Simulation summary

r²SCAN gives an Al vacancy near the interface of a Si₃N₄ layer on the polar faces of Al₀.₂₅Ga₀.₇₅N (3.2 Å into the Al0.25Ga0.75N from interface 1, the metal face, (0001), of Al0.25Ga0.75N against Si3N4, at a site bonded to 4 N, Fermi level at the VBM of Al0.25Ga0.75N, against fcc Al) (remark: one site in one model; a nearby site is lower; a lower state of another sort isn't counted; the defect moves or rebonds away from this site; not checked against measurements) a formation energy (charge -3) of 13.14 eV. optB86b-vdW on r2SCAN geometries predicts that V_Sc⁰ in ScAl (space group Pm-3m) (remark: not checked against measurements) has a formation energy (against bulk Sc) of 1.15 eV. HSE06 predicts that oxygen vacancy in amorphous In–Ta–O (In:Ta = 5:1) (O environment 2In + 1Ta, 3-site mean, E_F at the conduction band edge, with respect to ½O₂) (remark: a learned potential made the glass; not checked against measurements; single trapped electrons weren't searched, and may be lower in hybrids) has a formation energy (charge +2) of 2.57 eV. r²SCAN gives V_As near the Al₀.₂₅Ga₀.₇₅As/GaAs(001) interface, with the Al₀.₂₅Ga₀.₇₅As pseudomorphic (3.5 Å into the GaAs from interface 1, at a site bonded to 4 Ga, Fermi level at the VBM of GaAs, against grey As) (remark: one site in one model; the defect moves or rebonds away from this site; not converged with the cell's size; not checked against measurements) a formation energy (charge -2) of 4.90 eV and a formation energy (charge -3) of 5.40 eV.